Hg7Se5Te2 in R3m, +1.5% biaxial strain in the (0001) plane, other dimensions held by PET-OMAD-S+D3(BJ) (machine-learned potential) → E_strain 4.515 meV/atom, mean biaxial stress (tension positive) 1.590 GPa
wurtzite GeC in P63mc, -1.5% biaxial strain in the (0001) plane by LDA → E_strain 9.051 meV/atom, mean biaxial stress (tension positive) -8.252 GPa
tetragonal BaAuSn₃ in I4mm, -3% biaxial strain in the (001) plane by MACE-MPA-0 (machine-learned potential) → E_strain 7.469 meV/atom, mean biaxial stress (tension positive) -1.376 GPa
Cd3CaO4 in Cmmm, +1% biaxial strain in the (001) plane, other dimensions held by r2SCAN → E_strain 2.363 meV/atom, mean biaxial stress (tension positive) 3.023 GPa
Ca4GeTe2S3 in C2, -2.4% uniaxial strain along [100] by PBEsol → E_strain 3.889 meV/atom, uniaxial stress σ (positive in tension) -2.045 GPa
rhombohedral Hg₃Zn₂S₅ in R3m, +2% biaxial strain in the (11-20) plane, other dimensions held by MACE-MPA-0+D3(BJ) (machine-learned potential) → E_strain 8.002 meV/atom, mean biaxial stress (tension positive) 2.630 GPa
orthorhombic Ba₂Ru₂AsPF₂ in Imma, +3% shear strain between [100] and [001] by PET-OMAD-S (machine-learned potential) → E_strain 2.162 meV/atom, shear stress 1.180 GPa
tetragonal Sr₂Au₁₀AlGa in P-4m2, -2% uniaxial strain along [001] by PBEsol (remark: doubtful) → E_strain 3.942 meV/atom